Calculated properties

otherwise H-covered Si(001)-2×1 with unrebonded SB steps, reaction Si2H5* + H* → SiH2* + SiH4(g) (elimination from an adsorbed fragment; the group's SiH3 leaves with the other site's H) at two neighbouring atoms of a step's edge (Si-Si2H5 and Si-H), 4.73 nm² cell
functional: rev-vdW-DF2//r²SCAN+rVV10
remark: not checked against measurements
reaction energy with products at infinite separation: 1.09 eV
ΔEr to the adsorbed product state, prior to desorption: 2.25 eV

zinc-blende silicon carbide, O–vacancy complex (O_C–V_C), ground-state structure at each charge state q
functional: r²SCAN
remark: not checked against measurements
relaxation volume for q = +1, EF at the VBM: -2.2 Å^3
defect relaxation volume in charge state +1 at EF = E_CBM: -2.6 Å^3
lowest (most negative or least positive) strain derivative of the formation energy among defect orientations, (001) biaxial tension, charge state +1, Fermi level at the valence band maximum: 2 meV/%
maximum dE_f/dε over defect orientations for biaxial tensile strain in the (001) plane, q = +1, EF at the VBM: 61 meV/%
dE_f/dε for uniaxial stress ∥ [110] (ε > 0 in tension, q = +1, EF = E_VBM, min. over orientations): -111 meV/%
maximum strain derivative of the defect formation energy over orientations, uniaxial tension along [110], charge state +1, Fermi level at the VBM: 176 meV/%

Cl in place of one Si atom 5.4 Å below the Si-terminated C49-TiSi2(021) surface, axes a < c < b
functional: RPBE on rescaled rev-vdW-DF2 geometries
remark: the same calculation in rev-vdW-DF2 missed its lab check on pure metals; the real surface would probably be partly covered by its own adatoms
energy to replace one silicon atom with chlorine, referred to gaseous HCl less half a molecule of H2 and to solid silicon: 3.21 eV

reaction Rh(CO)(NH3)(g) + e⁻ → Rh(CO)(g) + NH3⁺(g) + 2e⁻
functional: PBE0-D3(BJ)//ωB97X-D3(BJ)
remark: not checked against measurements
thermochemical onset at 0 K: 11.36 eV

tetragonal (P42/nmc) Hf0.5Zr0.5O2 with Sr on 3.12% of the cation sites and compensating vacancies on 1.56% of the O sites, stress-free, one quasi-random Zr16Hf15SrO63 cell
functional: r²SCAN
remark: not checked against measurements; the tetragonal cell is distorted, and is tetragonal only on average
one third of the trace of the optical dielectric tensor: 4.82

amorphous InGaZnO4 (cooled at 270 K/ps), In atom (with a share of the trapped electrons; neighbours O at 2.17, 2.22, 2.28 and 2.42 Å; nearest metal Zn at 2.64 Å; 1.41 Å from the defect) at an O vacancy (charge 0; the missing O was bonded to 2 In and 2 Zn; nearest metals In at 1.4 Å, Zn at 2.0 Å, Zn at 2.0 Å, Zn at 3.3 Å and Ga at 3.3 Å)
functional: LAK ΔSCF on r²SCAN geometries
remark: not checked against measurements; a learned potential made the glass; the structure isn't a minimum in HSE06; includes a lasting rearrangement of the glass
In 3d chemical shift in binding energy, referenced to the average of all In sites in the defect-free film: -0.21 eV

cubic boron arsenide in F-43m, No. 216, interstitial Mg (Mg_i) diffusion, path: the lowest for long-range travel, charge +2
functional: r²SCAN
remark: not checked against measurements
lowest principal value of the migration dipole tensor, P_saddle − ⟨P_ground⟩ with the ground state averaged over its orientations (positive when it dilates the lattice): -5.8 eV
ΔP2 (ΔP1 ≤ ΔP2 ≤ ΔP3), principal values of the saddle-point elastic dipole minus the orientation-averaged ground-state dipole, positive = expansive: 8.3 eV
highest principal value of the activation elastic dipole tensor (saddle point minus orientation-averaged ground state, positive for expansion): 8.3 eV

N occupying the oxygen site in amorphous 2:2:1 In-Ga-Zn oxide
functional: HSE06
remark: a learned potential made the glass; not checked against measurements, and a related check on crystals missed; a single hole may be bound too weakly
standard deviation over sites of the effective correlation energy U: 0.61 eV